Computed values

PBEsol+DMFT run on Ni4PdS8 (space group F-43m, no. 216) finished: maximum long-time d-shell magnetic moment in the paramagnetic phase = 0.073 Bohr magnetons, max. instantaneous d moment = 1.113 Bohr magnetons, quasiparticle mass enhancement = 1.108
mBEEF run on Au4Mn3 (space group I4/mmm, no. 139) (remark: not the ground state) finished: near-Fermi-level density of states (DOS, window half-width ≈ 0.4 eV) = 0.486 states/eV per atom, spin polarization near the Fermi level = -43.66 %, max. atomic spin moment m_s = 4.102 Bohr magnetons
HSE run on AlNiCo2 (space group I-4m2, no. 119), neutral Ni(Co) defect (site 2 of 2), 32-atom cell, μ_i = μ_i(pure element) (remark: doubtful: it includes the strain energy of another functional's geometry) finished: formation enthalpy = 0.00 eV
r²SCAN run on ordered Sc0.75Ga0.25N(010) surface (space group C2/m, no. 12), 6.2-Å-thick slab finished: theoretical min. direct gap = 1.861 eV
r²SCAN run on AlGa4Zn3Ca2 (space group P-4m2, no. 115) finished: a-axis lattice constant = 4.094 Å, unit cell dimension c = 11.23 Å
HISS run on Hg2As3Br(110) surface (space group C2/c, no. 15), 12.1-Å-thick slab finished: theoretical min. direct gap = 2.012 eV
LDA run on AgLaCaTe3(001) surface (space group P2_1/m, no. 11), 9.5-Å-thick slab (remark: doubtful: it includes the strain energy of another functional's geometry) finished: surface energy per unit area = 0.40 J/m^2
HSE run on Mo6CdS8 (space group R-3), O substituting for S (next to 1 Cd and 3 Mo), 1 in 16 finished: near-Fermi-level density of states (DOS, window half-width ≈ 0.4 eV) = 0.463 states/eV per atom
r²SCAN run on RhSc4Mg3 (space group P4/mmm, no. 123), neutral V(Sc) defect (13-fold site), supercell of 32 atoms (remark: doubtful) finished: total spin moment m_s of the cell = 2.812 Bohr magnetons
GGA-PBEsol run on Pd4Pt5Ru(110) surface (space group P4/mmm, no. 123), 5.8-Å-thick slab finished: surface energy per unit area = 2.27 J/m^2
rev-vdW-DF2 run on 2H-vanadium disulfide (space group P6_3/mmc, no. 194), 2D slab, N = 2 layers finished: cleaving energy = 0.42 J/m^2
GGA-PBEsol run on Cs2SbOF5 (space group I4mm, no. 107) finished: bulk elastic modulus = 14 GPa